First-principles data

formula, symmetry, case, functional, remark, result, lab value
(100)-oriented HPN2 surface, No. 19, 7.0 Å film, HISS, -, theoretical band gap 3.53 eV, -
BaTiO3, P21/m, "(001) surface, 18.9 Å film", vdW-DF2, -, electron affinity 2.13 eV, BaTiO3 (P4mm): electron affinity = 3.82 eV
PdZn5 intermetallic, No. 189, "(10-10) face, 8.2 Å film", r2SCAN meta-GGA, -, "near-Fermi-level density of states (DOS, window half-width ≈ 0.2 eV) 0.227 states/eV per atom", -
TaNb2CrN2, P4/nmm, "(100) surface, 7.6 Å film", r2SCAN meta-GGA, doubtful, specific surface energy 2.62 J/m², -
SiSe2 (silicon(IV) selenide), No. 14, "Re-on-Si substitution (ReSi) (site 2 of 2), 1 in 8", DFT-LDA, doubtful: it includes the strain energy of another functional's geometry, ΔE_sub 2.96 eV, -
titanium vanadium germanide Ti2VGe2, No. 127, "(100) face, 6.5 Å film", SevenNet-0 (machine-learned potential), -, specific surface energy 2.16 J/m², -
Sc4ZrAg3 intermetallic, No. 123, -, DFT (PBEsol), -, "near-Fermi-level density of states (DOS, window half-width ≈ 0.4 eV) 1.090 states/eV per atom", -
fluorite-type Sn2Pt, No. 225, -, DFT-LDA, -, "near-Fermi-level density of states (DOS, window half-width ≈ 0.4 eV) 0.360 states/eV per atom", -
HfB (hafnium monoboride), No. 63, "(100) face, 10.5 Å film", optB88-vdW, -, "near-Fermi-level density of states (DOS, window half-width ≈ 0.2 eV) 0.452 states/eV per atom", -
rubidium lithium palladium fluoride RbLiPdF6, No. 149, "neutral H in an interstitial position (H_{i}), 27-atom cell, from the pure elements", DFT (PBEsol), -, energy of formation -0.56 eV, -
MgCuHfO4, Imma, -, SOGGA, doubtful: it includes the strain energy of another functional's geometry, formation energy from the elements -2.30 eV/atom, -
MgScRhPd intermetallic, No. 216, "(110) face, 6.7 Å film", HISS, doubtful: it includes the strain energy of another functional's geometry, specific surface energy 1.48 J/m², -